Computed values

Formula & Symmetry & System & Method & Remark & Result \\
\hline
CaY8 & I4/mmm & (110) surface, 7.5 Å film & PET-MAD-S 1.6 (machine-learned potential) & - & surface energy 1.12 J/m² \\
monoclinic Hf₂Zr₄PtAu₃Ni₂Al₆ & Cm, no. 8 & - & HSEsol & - & density of states within about 0.4 eV of the Fermi level 0.349 states/eV per atom; energy of mixing from HfZr2Pt2NiAl3 and HfZr2Au2NiAl3 in the Amm2 structure 5.668 meV/atom \\
monoclinic Pd₃AuTe₈ & C2/m, no. 12 & Cu on the Au site (CuAu), 1-in-4 replacement & SevenNet-l3i5 (machine-learned potential) & - & substitution energy 0.18 eV \\
Hf2TiN2 & C2/m & - & r2SCAN & - & volume 13.0 Å³ per atom \\
tetragonal ordered IrIn₀.₂Ga₀.₈ & P4/mmm, no. 123 & - & r2SCAN+D3(BJ) & - & calculated band gap 0.00 eV \\
tetragonal Nb₃Si₂ & P4/mbm, no. 127 & Rh on the Si site (RhSi), 1-in-12 replacement & r2SCAN & - & density of states within about 0.4 eV of the Fermi level 0.476 states/eV per atom \\
monoclinic FeAsO₄ & P2₁/c, no. 14 & (0 1 0) surface, slab thickness = 12.2 Å & r2SCAN+rVV10 & not the ground state & largest spin moment on one atom 3.965 μB \\
tetragonal TiBi₄ & P4/mcc, no. 124 & (1 0 1) surface, slab thickness = 8.9 Å & vdW-DF & doubtful: the average over energy may be far from the value at the Fermi level itself, and can even change the other way & density of states within about 0.2 eV of the Fermi level 0.573 states/eV per atom \\
monoclinic ZrSi₂ & C2/c, no. 15 & - & rMS-RPBEl & - & density of states within about 0.4 eV of the Fermi level 0.268 states/eV per atom \\
trigonal ZrSnPt₃Se₁₀ & P3m1, no. 156 & Bi on the Se site (BiSe) (site 7 of 10), 1-in-30 replacement & r2SCAN+D3(BJ) & - & substitution energy 0.54 eV \\
Ba6ZrO8 & I4/mmm & Sr substituting for Ba, 1 in 12 & evGW0@r2SCAN & - & calculated widest gap near the Fermi level 3.881 eV; calculated gap between filled and empty levels 3.881 eV \\
rhombohedral TaSe₂H & R3m, no. 160 & freestanding sheet, layer number N = 1 & mBEEF & - & calculated band gap 2.73 eV \\
orthorhombic Au₅In₃ & Cmcm, no. 63 & neutral In-site vacancy (VIn) (9-fold site), simulation box of 32 atoms & HSE06 & - & density of states within about 0.4 eV of the Fermi level 0.295 states/eV per atom \\
La3Y12Sc & P4/mmm & neutral Sc-on-La antisite (site 2 of 2), 32-atom cell & r2SCAN & - & density of states within about 0.4 eV of the Fermi level 1.622 states/eV per atom \\
monoclinic Al₄N₃P & Pm, no. 6 & - & SevenNet-l3i5 (machine-learned potential) & - & shear modulus (Hill average) 68.03 GPa; Young's modulus (Hill average) 177.7 GPa; Poisson's ratio (Hill average) 0.306; Vickers hardness (empirical estimate) 10.27 GPa; longitudinal speed of sound in a polycrystal 9.007 km/s; transverse speed of sound in a polycrystal 4.762 km/s \\
Sc2Te3 & R-3c & - & HISS & - & calculated band gap 1.15 eV \\
tetragonal Ti₅Au₂Al & I4/mmm, no. 139 & (1 0 0) surface, slab thickness = 8.0 Å & r2SCAN & - & density of states within about 0.2 eV of the Fermi level 1.046 states/eV per atom \\
rhombohedral Ca₄RuO₆ & R3̄c, no. 167 & - & PBEsol & - & spin polarisation near the Fermi level -75.24 %; largest spin moment on one atom 1.344 μB \\
tetragonal MnFeAl₂ & I4̄m2, no. 119 & - & HISS & - & density of states within about 0.2 eV of the Fermi level 0.292 states/eV per atom; spin polarisation near the Fermi level -18.71 %; largest spin moment on one atom 3.691 μB \\
rhombohedral Rh₃Cu₃S₈ & R3̄m, no. 166 & - & PBEsol & - & energy of formation -0.43 eV per atom \\
tetragonal BaPdGeSi₂ & I4mm, no. 107 & - & HSE06 & - & calculated band gap 0.00 eV \\
tetragonal ZrRhCuSi₂ & I4̄m2, no. 119 & neutral antisite Zr on the Cu sublattice (ZrCu), simulation box of 25 atoms & PBEsol & - & density of states within about 0.4 eV of the Fermi level 0.351 states/eV per atom \\
Ca4Pt3Ag & R-3m & (10-10) surface, 4.3 Å film & r2SCAN & - & surface energy 0.90 J/m² \\
trigonal ordered Sr₀.₅Ca₀.₅AuGa & P3̄m1, no. 164 & (112̄0) surface, slab thickness = 4.6 Å & HISS & doubtful & density of states within about 0.2 eV of the Fermi level 0.518 states/eV per atom \\